Computed values

Within hybrid DFT (HSE06), Cu on Be's site in α-BeI2 (Ibam) is found to have a charge-state transition level (0/-) referenced to the VBM of 1.37 eV and a charge-state transition level (0/-) under the CBM of 3.41 eV.
Within hybrid DFT (HSE06), Ti on Al's site in BaAl4O7 (Pmn21) (site 4b at 0.12 0.68 0.48) is found to have a charge-state transition level (+/0) referenced to the VBM of 4.60 eV and a charge-state transition level (+/0) under the CBM of 1.45 eV.
Within DFT (r2SCAN), a substitutional silver atom in c-silicon (remark: at or just beyond a band edge in HSE06) is found to have a charge-state transition level (2+/+) referenced to the VBM of -0.15 eV.
O vacancy in Y4Si2O7S3 (I41/amd) (site 32i at 0.12 0.11 0.04) was studied in DD-RSH-CAM (remark: further charges may be stable), where its charge-state transition level (2+/0) referenced to the VBM equals 2.15 eV and its charge-state transition level (2+/0) under the CBM equals 2.04 eV.
Within hybrid DFT (HSE06), a nitrogen-on-oxygen substitution in Ca2HfO6Zr (P21/c) (site 4e at 0.14 0.2 0.44) (remark: further charges may be stable) is found to have a charge-state transition level (3+/2+) referenced to the VBM of 1.30 eV, a charge-state transition level (3+/2+) under the CBM of 4.55 eV, a charge-state transition level (2+/0) referenced to the VBM of 2.00 eV, a charge-state transition level (2+/0) under the CBM of 3.85 eV, a charge-state transition level (0/-) referenced to the VBM of 2.25 eV and a charge-state transition level (0/-) under the CBM of 3.61 eV.
Within hybrid DFT (HSE06), S vacancy in Ag2HgSnS4 (I-42m) (remark: further charges may be stable) is found to have a charge-state transition level (2+/0) referenced to the VBM of 0.36 eV and a charge-state transition level (2+/0) under the CBM of 0.60 eV.
A missing tellurium atom in Cd4SSe2Te (I-42m) was studied in DD-RSH-CAM (remark: further charges may be stable), where its charge-state transition level (2+/0) referenced to the VBM equals 1.48 eV and its charge-state transition level (2+/0) under the CBM equals 0.52 eV.
Within r2SCAN with HSE06 band edges, a missing zinc atom in CdSSe4Zn4 (Imm2) (site 4d at 0 0.2 0.02) (remark: further charges may be stable) is found to have a charge-state transition level (-/2-) referenced to the VBM of 1.07 eV and a charge-state transition level (-/2-) under the CBM of 1.23 eV.
Within hybrid DFT (HSE06), tellurium on the potassium site in K2TeO3 (potassium tellurite) (P-3) (site 1b at 0 0 0.5) is found to have a charge-state transition level (3+/+) referenced to the VBM of 1.52 eV, a charge-state transition level (3+/+) under the CBM of 3.23 eV, a charge-state transition level (+/-) referenced to the VBM of 2.46 eV, a charge-state transition level (+/-) under the CBM of 2.29 eV, a charge-state transition level (-/2-) referenced to the VBM of 3.84 eV and a charge-state transition level (-/2-) under the CBM of 0.91 eV.
A missing oxygen atom in Ge3Mg2O8 (C2/m) (site 8j at 0.11 0.23 0.87) was studied in DD-RSH-CAM (remark: further charges may be stable), where its charge-state transition level (2+/0) referenced to the VBM equals 4.87 eV, its charge-state transition level (2+/0) under the CBM equals 2.34 eV, its charge-state transition level (0/2-) referenced to the VBM equals 6.72 eV and its charge-state transition level (0/2-) under the CBM equals 0.49 eV.
Within r2SCAN+rVV10 with HSE06 band edges, a germanium-on-antimony substitution in Ba5Sb4 (Cmce) (site 8f at 0 0.11 0.61) (remark: further charges may be stable) is found to have a charge-state transition level (0/-) referenced to the VBM of 0.13 eV and a charge-state transition level (0/-) under the CBM of 0.60 eV.
Cd vacancy in Cd2TeSe (P-4m2) was studied in hybrid DFT (HSE06), where its charge-state transition level (2+/0) referenced to the VBM equals 0.26 eV, its charge-state transition level (2+/0) under the CBM equals 1.09 eV, its charge-state transition level (0/-) referenced to the VBM equals 0.77 eV, its charge-state transition level (0/-) under the CBM equals 0.59 eV, its charge-state transition level (-/2-) referenced to the VBM equals 0.77 eV and its charge-state transition level (-/2-) under the CBM equals 0.59 eV.
Cadmium on the nitrogen site in CdCN2 (cadmium cyanamide) (R-3m) was studied in r2SCAN with HSE06 band edges (remark: further charges may be stable), where its charge-state transition level (3+/+) referenced to the VBM equals 0.87 eV, its charge-state transition level (3+/+) under the CBM equals 2.76 eV, its charge-state transition level (+/0) referenced to the VBM equals 2.00 eV, its charge-state transition level (+/0) under the CBM equals 1.63 eV, its charge-state transition level (0/-) referenced to the VBM equals 2.15 eV and its charge-state transition level (0/-) under the CBM equals 1.48 eV.
Within hybrid DFT (HSE06), hydrogen at an interstitial site in beta-silver bismuth selenide is found to have a charge-state transition level (+/0) referenced to the VBM of 0.72 eV and a charge-state transition level (+/0) under the CBM of 0.00 eV.
Antimony on the sulfur site in CuS3Sb (R-3) was studied in r2SCAN+rVV10 with HSE06 band edges (remark: further charges may be stable), where its charge-state transition level (3+/2+) referenced to the VBM equals 0.26 eV, its charge-state transition level (3+/2+) under the CBM equals 0.61 eV, its charge-state transition level (2+/+) referenced to the VBM equals 0.41 eV, its charge-state transition level (2+/+) under the CBM equals 0.46 eV, its charge-state transition level (+/0) referenced to the VBM equals 0.77 eV and its charge-state transition level (+/0) under the CBM equals 0.10 eV.
Within hybrid DFT (HSE06), a missing arsenic atom in CdAs2 (cadmium diarsenide) (I4122) is found to have a charge-state transition level (+/0) referenced to the VBM of 0.93 eV and a charge-state transition level (+/0) under the CBM of 0.00 eV.
A missing titanium atom in Al2MgO6Ti (R3) was studied in hybrid DFT (HSE06), where its charge-state transition level (3-/4-) referenced to the VBM equals 2.74 eV and its charge-state transition level (3-/4-) under the CBM equals 2.50 eV.
Hydrogen at an interstitial site in Fr2O12W3Zr (C2) was studied in hybrid DFT (HSE06) (remark: further charges may be stable), where its charge-state transition level (+/0) referenced to the VBM equals 3.57 eV and its charge-state transition level (+/0) under the CBM equals 0.82 eV.
Sn vacancy in K3PaSn2S6 (C2/m) was studied in hybrid DFT (HSE06), where its charge-state transition level (0/2-) referenced to the VBM equals 0.40 eV and its charge-state transition level (0/2-) under the CBM equals 1.66 eV.
Within hybrid DFT (HSE06), a native barium interstitial in rhombohedral barium titanate (R3m) is found to have a charge-state transition level (2+/+) referenced to the VBM of 3.39 eV and a charge-state transition level (2+/+) under the CBM of 0.81 eV.
The complex formed by a titanium-on-hafnium substitution and an aluminum-on-hafnium substitution in HfO2 (hafnium oxide) (Pca21) was studied in PBE0 (remark: Al_Hf–Ti_Hf(-8) may not be converged; some electrons of Al_Hf–Ti_Hf(-8) may be the host's own), where its charge-state transition level (3-/8-) referenced to the VBM equals 6.38 eV.
Within r2SCAN with HSE06 band edges, selenium on the silicon site in olivine-type Mg2Se4Si is found to have a charge-state transition level (-/2-) referenced to the VBM of 2.04 eV, a charge-state transition level (-/2-) under the CBM of 1.02 eV, a charge-state transition level (2-/4-) referenced to the VBM of 2.98 eV and a charge-state transition level (2-/4-) under the CBM of 0.09 eV.
Within r2SCAN with HSE06 band edges, Ca vacancy in CaCuAs (P63/mmc) is found to have a charge-state transition level (0/-) referenced to the VBM of 0.01 eV, a charge-state transition level (0/-) under the CBM of 0.51 eV, a charge-state transition level (-/2-) referenced to the VBM of 0.03 eV and a charge-state transition level (-/2-) under the CBM of 0.49 eV.
Within hybrid DFT (HSE06), Ho on Ba's site in BaMg2P2 (P-3m1) (remark: 4f levels left out) is found to have a charge-state transition level (+/0) referenced to the VBM of 1.76 eV and a charge-state transition level (+/0) under the CBM of 0.03 eV.